Crystal & Space group & Method & Largest ω$_{LO}$ among the polar modes [1/cm] \\
\hline
Sr$_6$YGa(BO$_3$)$_6$ & R$\bar{3}$, #148 & r2SCAN meta-GGA & 1348 \\
Ba$_3$CrTa$_2$O$_9$ & C2/m, #12 & r2SCAN+U and HSE06 & 817 \\
LaP$_3$O$_9$ & C222$_1$, #20 & r2SCAN meta-GGA & 1353 \\
Ag$_2$ZrF$_7$ & C2/c, #15 & r2SCAN and HSE06 & 544 \\
CaSn$_2$S$_5$ & Pmmn, #59 & r2SCAN and r2SCAN+rVV10 & 427 \\
Hf$_2$Pd$_2$AlSb & I$\bar{4}$2d, #122 & r2SCAN meta-GGA & 283 \\
Ba2Ag(BO3)2 & C2/m & r2SCAN and HSE06 & 1382 \\
monoclinic Rb$_2$KYF$_6$ & - & r2SCAN meta-GGA & 461 \\
BaBeSiO$_4$ & Cm, #8 & r2SCAN meta-GGA & 1064 \\
EuAl$_3$(BO$_3$)$_4$ & C2, #5 & r2SCAN and HSE06 & 1485 \\
LaTi$_3$O$_7$ & P2$_1$/m, #11 & r2SCAN+U and HSE06 & 836 \\
PtS$_2$ & Fd$\bar{3}$m, #227 & r2SCAN meta-GGA & 330 \\
CaNiVO(PO$_4$)$_2$ & Pnma, #62 & r2SCAN+U and HSE06 & 1251 \\
KMoO$_2$(PO$_4$) & Fddd, #70 & r2SCAN meta-GGA & 1202 \\
In$_2$V$_2$O$_7$ & Cm, #8 & r2SCAN+U and HSE06 & 843 \\
Cu$_2$BeGeS$_4$ & I$\bar{4}$2m, #121 & r2SCAN meta-GGA & 561 \\
KNaZnO$_2$ & C2/c, #15 & r2SCAN meta-GGA & 557 \\
GePN$_3$ & P2$_1$, #4 & r2SCAN meta-GGA & 1342 \\
Ca$_5$SnS$_6$ & C2/m, #12 & r2SCAN meta-GGA & 333 \\
KPrTe$_4$ & P4/nbm, #125 & r2SCAN and r2SCAN+rVV10 & 174 \\
Li$_3$AlF$_6$ & Pna2$_1$, #33 & r2SCAN meta-GGA & 737 \\
BaSnN2 & I-42d & r2SCAN meta-GGA & 687 \\
SrCaMg$_2$F$_8$ & I$\bar{4}$, #82 & r2SCAN meta-GGA & 601 \\
Na$_6$PbO$_5$ & I4mm, #107 & r2SCAN meta-GGA & 566 \\
BiSeCl & Pnma, #62 & r2SCAN and r2SCAN+rVV10 & 219 \\
Ca$_4$BiSbO & I4mm, #107 & r2SCAN and r2SCAN+rVV10 & 385 \\
Ca$_2$GeO$_4$ & Fddd, #70 & r2SCAN meta-GGA & 794 \\
Ca$_5$Al$_2$Si$_3$O$_{14}$ & C2/c, #15 & r2SCAN meta-GGA & 1139 \\
ordered GeSe$_{0.5}$S$_{0.5}$ & Pmc2$_1$, #26 & r2SCAN and r2SCAN+rVV10 & 323 \\
Sc2W3O12 & Pbcn & r2SCAN meta-GGA & 1023 \\
CsTbS$_2$ & P6$_3$/mmc, #194 & r2SCAN and r2SCAN+rVV10 & 292 \\
MgCd2Te3 & Cc & r2SCAN and r2SCAN+rVV10 & 266 \\